Calculated properties

| compound | symmetry | method | remark | magnetic moment per atom [Bohr magnetons per atom] |
|---|---|---|---|---|
| B11 ZrAg | P4/nmm | r2SCAN meta-GGA | - | 0.00 |
| NdCd$_6$ | I4/mmm | r2SCAN meta-GGA | 4f moments left out | 0.00 |
| Os$_2$Be$_2$Al | P4/mbm | OFR2 | - | 0.00 |
| NaB$_3$H$_8$ | Pmmn | r²SCAN+rVV10 | - | 0.00 |
| Sc2TeO6 | P42/mnm | r2SCAN meta-GGA | - | 0.00 |
| Na$_6$Tl$_3$In | P2$_1$/m | r2SCAN meta-GGA | - | 0.00 |
| Sb(N$_3$)Cl$_4$ | P2$_1$/c | r²SCAN+rVV10 | - | 0.00 |
| Bi4As3S | Pm | r²SCAN+rVV10 | - | 0.00 |
| Fe$_5$GeB$_2$ | I4/mcm | r2SCAN meta-GGA | - | 1.46 |
| Nd$_3$In$_4$Ge | I4/mcm | r2SCAN meta-GGA | 4f moments left out | 0.00 |
| RbDy2Cl7 | Pnma | r²SCAN+rVV10 | 4f moments left out | 0.00 |
| orthorhombic BaZn$_2$As$_2$ | - | r2SCAN meta-GGA | - | 0.00 |
| Cu2ZnGeTe2S2 | C2 | r2SCAN meta-GGA | - | 0.00 |
| BaY$_2$NiO$_5$ | Immm | r²SCAN+U | - | 0.00 |
| Cu$_5$S$_4$ | I$\bar{4}$2m | r2SCAN meta-GGA | - | 0.00 |
| Zr$_4$Fe$_4$Si$_7$ | I4/mmm | r2SCAN meta-GGA | - | 0.00 |